We ran optB88-vdW//r2SCAN+rVV10 on an inhibitor layer of CF3C2H4SH (bound by CF3C2H4SH → C3H4SF3* + ½ H2) on clean (0001) surface of ruthenium (1.57 nm² supercell) (remark: r2SCAN+rVV10 missed its lab check on layers' densities and losses) and found that its reaction energy per added molecule (from 0 to 0.6 per nm²) is -2.36 eV, its reaction energy per added molecule (from 0.6 to 1.3 per nm²) is -2.34 eV, its reaction energy per added molecule (from 1.3 to 1.9 per nm²) is -2.35 eV, its reaction energy per added molecule (from 1.9 to 2.5 per nm²) is -2.38 eV, its reaction energy per added molecule (from 2.5 to 3.2 per nm²) is -2.38 eV and its reaction energy per added molecule (from 3.2 to 3.8 per nm²) is -2.47 eV. When a C atom (in C9H24HfN3; bonded to 3 H and C; 2.9 Å above the adsorbate-free surface's top heavy atom) of the adsorbed product of the step Hf(NEtMe)4 → Hf(NEtMe)3* + NEtMe* on bare, unpassivated (0001) surface of the α polymorph of Al2O3 (adsorbed at a surface density of 0.73 × 10¹⁴ per cm²) is calculated with PBEsol ΔSCF on r2SCAN+rVV10 geometries (remark: not checked against measurements; the product may have lower forms), the core-level C 1s binding-energy shift (relative to C bonded to 3 H and C in gaseous Hf(NEtMe)4) is -1.13 eV. We ran r2SCAN+rVV10//rev-vdW-DF2 on the reaction 3 Rh(C2H4)2Cp(g) + 8 SiH3Cl(g) → Rh3Si4(s) + 3 CpH(g) + 4 SiCl2(g) + 6 C2H4(g) + 21/2 H2(g) (remark: this method missed its lab check, putting depositions too far uphill) and found that its electronic reaction energy is 2.21 eV, its reaction free energy with each gas at 1 bar (200 °C) is -6.32 eV, its reaction free energy with each gas at 1 bar (300 °C) is -7.95 eV and its reaction free energy with each gas at 1 bar (400 °C) is -9.58 eV. When a surface O atom (bonded to 3 Hf, and to Hf of the adsorbate; 1.3 Å below the adsorbate-free surface's top heavy atom) beside the adsorbed product of the step O-Hf(NMe2)3* → O-Hf(NMe2)(NMeCH2)* + HNMe2 (earlier: Hf(NMe2)4 binds at O-H and loses NMe2 as HNMe2) on hydroxylated monoclinic HfO2(-111), with 2.3 terminal OH and 2.3 bridging OH per nm² (coverage 0.76 per nm²) is calculated with r2SCAN+rVV10 (remark: the product may have lower forms), the shortest bond length O-Hf is 2.22 Å, the longest bond length O-Hf is 2.30 Å and the bond length O-Hf (to the adsorbate) is 2.05 Å. When scandium at the gallium position (Sc_Ga) in rhombohedral IGZO [No. 160] (ordered model, q = 0, defect density 1e20 cm⁻³, orientational average) is calculated with HSE06 (partly with r2SCAN force constants) + T-matrix and Boltzmann transport (remark: the same calculation in r2SCAN missed its lab check; the real, disordered material conducts heat much less well; probably a little high, from the phonon mesh), the reduction of the lattice thermal conductivity at 300 K is 2.1 % and the added thermal resistivity at 300 K is 0.86 m K/kW. We ran r2SCAN on an O atom (bonded to 4 Hf at 2.06 to 2.81 Å; 4.6 Å into the monoclinic HfO2(010) from the electrode's outer plane) in a stack of TiN(001)/m-HfO2(010)/TiN(001) stack with 7.5 extra O atoms per nm² (remark: one small model of the interface) and found that its Bader charge of O (ground state) is -1.35 e and its gain of electrons on the atom with a core hole (in the bands within about 1 eV of the Fermi level) is 0.00. We ran PBEsol ΔSCF on r2SCAN+rVV10 geometries on a surface Si atom (bonded to 4 O; 1.0 Å below the surface's top heavy atom; one of 7 alike) of α-quartz SiO2(0001) with 9.7 geminal silanols per nm² (remark: its lab check passed, but had no case like this) and found that its core-level Si 2p3/2 binding energy (from the vacuum level, calibrated to one measured line) is 108.46 eV and its core-level Si 2p3/2 binding-energy shift (relative to the substrate's own line) is 0.03 eV. When the gas-phase dissociation Zn(SMe)⁺ → Zn⁺ + SMe is calculated with ωB97M-V//ωB97X-D3(BJ) (remark: not checked against measurements), the dissociation energy at 0 K is 2.57 eV. When wurtzite AlN with 8.33% Y on the cation sublattice ((0001) thin film under +1% biaxial strain, one quasirandom Al44Y4N48 supercell) is calculated with PBEsol (remark: not checked against measurements), the lattice constant a is 3.206 Å and the lattice constant c is 4.986 Å. When the 4-cation-layer free-standing (0001) slab of hexagonal wurtzite ZnO (P63mc) (2×2 cell, with 1 × (O²⁻ added on the positive face and O²⁻ taken off on the negative face) per 36 Å² cell) is calculated with LDA on r2SCAN+rVV10 geometries (remark: not checked against measurements), the surface energy (mean of both faces) is 1.6 J/m2, the energy relative to the bulk wurtzite (P63mc) phase is 463.2 meV per cation and the vacuum level at the polarization's positive face minus that at its negative face is -0.14 eV. When the aqueous Si(OSiH3)F2-OSiH3 + H2O2 reaction (Si–O cleaved, etchant O–O bond preserved, SiO2 cluster model) (associative pathway, 3 additional explicit waters, etchant concentration 1 mol/L) is calculated with PBE0-D3(BJ)/SMD//B3LYP-D4 (remark: this method missed its lab check), the Gibbs energy barrier at 25 °C (largest rise from the reactants or any minimum reached first) is 77.8 kJ/mol and the log10 of the Eyring rate per bond in s⁻¹ (25 °C, 1 mol/L of etchant) is -0.8. When polar orthorhombic (Pca21) HfO2 with Y on 6.25% of the cation sites, compensating vacancies on 1.56% of the O sites and uncompensated vacancies on 3.12% of the O sites (stress-free, one quasi-random Hf30Y2O61 cell, uniform polarization reversal with the polar and spacer layers swapping roles) is calculated with r2SCAN+rVV10 (remark: not checked against measurements; an electronic state is unsure), the energy of the reversed state relative to the start, with the dopants left in place is 18.2 meV per formula unit.